CO adsorbed on hydroxylated monoclinic ZrO2(-111), with 2.3 terminal OH, 2.3 bridging OH and 2.3 H2O per nm², coverage 0.75 per nm², intact
functional: r2SCAN+rVV10
shortest C(adsorbate)-Zr(surface) bond length: 2.58 Å
maximum change in C–O bond length upon adsorption: -0.002 Å